DFT results

ScPtNiGa in P63mc, (11-20) surface, 10.4 Å film by HSE06 (remark: doubtful: it includes the strain energy of another functional's geometry) -> surface energy γ 1.6 J/m^2
RbBaHgBi in F-43m, neutral Hg-on-Ba antisite, 32-atom cell, from the pure elements by AM05 -> formation energy E_f 2.4 eV
tetragonal YRh₅SnP₂ in P4/mmm, no. 123, neutral N in an interstitial position (Nᵢ), 36-atom simulation cell by rMS-RPBEl -> DOS within ~0.4 eV of EF 0.379 states/eV per atom
tetragonal KMgBi in P4/nmm, no. 129, neutral K vacancy (V_K), 24-atom simulation cell by r2SCAN -> mean radial displacement of the defect's first coordination shell (positive outward) -0.025 angstrom, maximum atomic displacement in the host lattice 0.120 angstrom
trigonal LaAg₃Sb₂ in P3̄m1, no. 164, (101̄0) surface, slab thickness = 4.0 Å by PBEsol+D3 (remark: doubtful: it includes the strain energy of another functional's geometry) -> surface energy γ 1.4 J/m^2
monoclinic Ge₂BiSb₃Te₈ in Cm, no. 8, Hg atom occupying a Sb lattice site (Hg_Sb) (site 2 of 3), 1 of 9 replaced by N12 (remark: doubtful: it includes the strain energy of another functional's geometry) -> substitution energy 0.4 eV
tetragonal La₂SnPbO₂ in P4mm, no. 99 by PBEsol -> bulk modulus B0 64 GPa
UCu2Ge2 in I4/mmm, Si substituting for Ge, 1 in 10 by PBEsol -> substitution energy -0.3 eV
rhombohedral SrRh₂Zn in R3̄m, no. 166 by PET-MAD-S 1.6 (machine-learned potential) -> lowest optical-branch frequency at the BZ center (negative for an imaginary mode) 61.50 cm-1
monoclinic Sr₉CaSi₆ in C2/m, no. 12, Ba atom occupying a Sr lattice site (Ba_Sr) (4-fold site), 1 of 18 replaced by r2SCAN+SOC -> DOS within ~0.4 eV of EF 0.422 states/eV per atom
monoclinic Zr₈Ir₅RhCo₂ in Cm, no. 8 by SevenNet-l3i5 (machine-learned potential) -> bulk modulus B0 148 GPa
orthorhombic SrCaAl₄O₈ in Imm2, no. 44, neutral Al interstitial (Alᵢ), 42-atom simulation cell by r2SCAN+D3(BJ) -> total magnetic moment per cell 1 μ_B, maximum site-projected spin moment 0.072 μ_B
CrCo5 in Amm2, (010) surface, 6.1 Å film by PBEsol (remark: doubtful) -> net magnetization 1.2 μ_B/atom
tetragonal Hf₃Ge₂ in P4/mbm, no. 127, Cd atom occupying a Hf lattice site (Cd_Hf) (4-fold site), 1 of 18 replaced by HSE06 -> DOS within ~0.4 eV of EF 0.367 states/eV per atom
monoclinic Pb₂CdSeTe₂ in C2/m, no. 12, neutral Pb vacancy (V_Pb) (next to 1 Se and 5 Te), vs. pure elements, 36 atoms/cell by LDA (remark: doubtful) -> formation energy E_f 1.6 eV
BaMo2F8 in Immm by BEEF-vdW (remark: not the ground state) -> net magnetization 0.5 μ_B/atom